Simulation summary

We ran transition-state theory on r2SCAN+rVV10 on the reaction PH3(g) → PH2* + H* (dissociative adsorption) at the two atoms of one dimer (bare Si and bare Si) on 2×1-reconstructed clean Si(001) surface at −1.5% biaxial in-plane strain (2.29 nm² surface cell) (remark: this method missed its lab check on barriers) and found that its log10 of the gas-surface reaction rate in s⁻¹ per free site at a reactant gas pressure of 1 Torr and 1000 °C is 4.5, its log10 of the rate coefficient in s⁻¹ for crossing the barrier out of the adsorbed state at 400 °C is 7.6, its log10 of the rate coefficient in s⁻¹ for crossing the barrier out of the adsorbed state at 600 °C is 8.7, its log10 of the rate coefficient in s⁻¹ for crossing the barrier out of the adsorbed state at 800 °C is 9.5 and its log10 of the rate coefficient in s⁻¹ for crossing the barrier out of the adsorbed state at 1000 °C is 10.0.